We ran DFT-r2SCAN on interstitial O in amorphous In-Ga oxide (In:Ga = 2:1) (charge -1, with O bonded to Ga at 2.03 Å, In at 2.22 Å, In at 2.28 Å, In at 2.43 Å) (remark: a learned potential made the glass; a lower form of another sort isn't counted) and found that its q_Bader of that O is -1.06 e.